Calculated properties

Formula & Case & Method & Remark & Result \\
\hline
*CH₃N(CH₂)CH₃ → *CH₃N(CH)CH₃ + *H over Cu(111) & - & rev-vdW-DF2 & this method missed its lab check & activation barrier from the adsorbed reactant 1.09 eV \\
the reaction CNH2* → CNH* + H* on Al/Ni-terminated NiAl(110) & - & r2SCAN+rVV10//rev-vdW-DF2 & the same calculation in rev-vdW-DF2 missed its lab check & activation barrier from the adsorbed reactant 1.25 eV \\
Al(CH₃CH(CH₂)CH₃)Cl* decomposition to AlCl* and CH₃CH(CH₂)CH₃* on the Al termination of RuAl(100) & - & optB88-vdW//rev-vdW-DF2 & the same calculation in rev-vdW-DF2 missed its lab check & activation barrier from the adsorbed reactant 0.81 eV \\
the reaction Mo(PhEt)2* → Mo(cyclo[C(CHCH3)CHCHCHCHCH])(PhEt)* + H* on Mo(110) precovered with 4.6 O per nm² & 1.75 nm² cell, PhEt: ethylbenzene & r2SCAN+rVV10//rev-vdW-DF2 & the same calculation in rev-vdW-DF2 missed its lab check on clean surfaces' barriers & activation barrier from the adsorbed reactant 0.24 eV; energy of the transition state less that on the clean surface, both relative to the gas 0.21 eV \\
the reaction H2O* → OH* + H* on Ru/Si-terminated CsCl-type RuSi(110) & - & RPBE//rev-vdW-DF2 & - & activation barrier from the adsorbed reactant 0.90 eV; energy of the transition state relative to the gas-phase reactant 0.84 eV \\
the reaction SiN(C(CH3)(NCH(CH3)2))(CH(CH3)2)* → iPr-amd* + Si* on Ni-terminated δ-Ni2Si(100) (axes b < a < c) & iPr-amd: N,N'-diisopropylacetamidinate & RPBE//rev-vdW-DF2 & the surface itself rearranges & activation barrier from the adsorbed reactant 1.36 eV \\
SiBr₄* → SiBr₃* + Br* on the Si-terminated Mo₃Si(110) surface & - & optB88-vdW//rev-vdW-DF2 & the same calculation in rev-vdW-DF2 missed its lab check; DFT didn't follow the whole path & activation barrier from the adsorbed reactant 0.10 eV; energy of the transition state relative to the gas-phase reactant -0.62 eV \\
decomposition of surface-bound CH into carbon and H adatoms on Pt(111) & - & r2SCAN+rVV10//rev-vdW-DF2 & the same calculation in rev-vdW-DF2 missed its lab check & activation barrier from the adsorbed reactant 1.10 eV \\
dissociation step *CH₂NH → *CH₂ + *NH on the (10-15) facet of Ru & - & r2SCAN+rVV10//rev-vdW-DF2 & the same calculation in rev-vdW-DF2 missed its lab check & activation barrier from the adsorbed reactant 1.29 eV; energy of the transition state relative to the gas-phase reactant -1.31 eV \\
formation of adsorbed 1,5-cyclooctadiene and H* from cyclo[CH₂CH₂CH₂CHCH₂CH₂CHCH]* on Ir(111) & cod: 1,5-cyclooctadiene & RPBE//rev-vdW-DF2 & - & activation barrier from the adsorbed reactant 0.79 eV \\
MoOCl₂* → MoOCl* + Cl* on the Si-terminated (10-11) surface of hexagonal MoSi₂ & - & rev-vdW-DF2 & this method missed its lab check & activation barrier from the adsorbed reactant 0.91 eV \\
bond-breaking step that turns adsorbed CH₂CCH into adsorbed CHCCH plus hydrogen adatom on Ni/Si-terminated NiSi(111) & - & r2SCAN+rVV10//rev-vdW-DF2 & the same calculation in rev-vdW-DF2 missed its lab check & activation barrier from the adsorbed reactant 1.22 eV \\
SiHI₂_ad → SiHI_ad + I_ad on PtSi (011) (Si-terminated, axes b < a < c) & - & rev-vdW-DF2 & this method missed its lab check; the saddle has no imaginary mode on a rigid slab & activation barrier from the adsorbed reactant 0.15 eV \\
reaction Al(acac)(CH3)2* → Al(acac)(CH3)* + CH3* on Al/Ir-terminated IrAl(110) & acac: acetylacetonate & rev-vdW-DF2 & this method missed its lab check; a bond is so stretched that an adsorbate may be little more than its pieces & activation barrier from the adsorbed reactant 0.24 eV \\
*SiHCl → *SiH + *Cl over Rh(111) & - & optB88-vdW//rev-vdW-DF2 & the same calculation in rev-vdW-DF2 missed its lab check & activation barrier from the adsorbed reactant 0.10 eV \\
the reaction Ti(N(CH3)2)2(C2H4)Cl* → Ti(N(CH3)2)2Cl* + C2H4* on Al-terminated Al3Ti(110) & - & optB88-vdW//rev-vdW-DF2 & the same calculation in rev-vdW-DF2 missed its lab check; DFT didn't follow the whole path & activation barrier from the adsorbed reactant 0.61 eV \\
the reaction Ti(N(CH3)2)2* → Ti(CH3NCH2)(N(CH3)2)* + H* on Si-terminated TiSi(210) (axes b < c < a) & - & rev-vdW-DF2 & this method missed its lab check; the barrier may be too low, as DFT didn't follow the whole path & activation barrier from the adsorbed reactant 0.67 eV \\
the reaction CH3* → CH2* + H* on Al-terminated θ-CuAl2(001) & - & optB88-vdW//rev-vdW-DF2 & the same calculation in rev-vdW-DF2 missed its lab check & activation barrier from the adsorbed reactant 1.52 eV \\
the reaction Al(CH3)* → Al* + CH3* on Al/Sc-terminated Al3Sc(111) precovered with 9.5 C per nm² & 1.16 nm² cell & optB88-vdW//rev-vdW-DF2 & the same calculation in rev-vdW-DF2 missed its lab check on clean surfaces' barriers; the surface itself rearranges; the layer rearranges into a higher form than its reference, and a lower one may exist; the layer has a lower arrangement that the search missed; the barrier may be far too high, as the path may not begin at the reactant's lowest pose; may include a further rebuilding of the surface; the top lies below the separated reactants or products & activation barrier from the adsorbed reactant 0.88 eV \\
the reaction SiHCH3* → SiCH3* + H* on Si-terminated MnP-type RhSi(011) (axes b < a < c) & - & optB88-vdW//rev-vdW-DF2 & the same calculation in rev-vdW-DF2 missed its lab check & activation barrier from the adsorbed reactant 0.37 eV \\
reaction Mo(CH3NCH2)(N(CH3)2)3* → Mo(N(CH3)2)3* + CH3NCH2* on Mo/N-terminated β-Mo2N(001) & - & rev-vdW-DF2 & this method missed its lab check & activation barrier from the adsorbed reactant 0.49 eV \\
the reaction CH2NH2* → CHNH2* + H* on Al-terminated γ-TiAl(110) & - & RPBE//rev-vdW-DF2 & - & activation barrier from the adsorbed reactant 1.22 eV \\
CoSi(100) surface step SiCH₂CHCH₂(a) → CH₂CHCH₂(a) + Si(a) (Co/Si-terminated face) & - & rev-vdW-DF2 & this method missed its lab check & activation barrier from the adsorbed reactant 0.84 eV \\
surface reaction Ta(CH₃O)₃(NH₃)* → Ta(CH₃O)₃* + NH₃* on the N termination of ε-phase TaN(10-11) & - & RPBE//rev-vdW-DF2 & - & activation barrier from the adsorbed reactant 0.76 eV \\